DFT results

When Ta2CAs [P63/mmc] is calculated with DFT (r2SCAN), the ρ is 13.12 g/cm^3, the ΔE vs. competing phases is -1 meV/atom, the cohesive energy per atom is 7.27 eV per atom and the total DOS at the Fermi energy is 0.28 per eV per atom.
We ran DFT (r2SCAN) on NdNi2Al5 [Immm] and found that its ρ is 4.95 g/cm^3, its ΔE vs. competing phases is -15 meV/atom and its total DOS at the Fermi energy is 0.31 per eV per atom.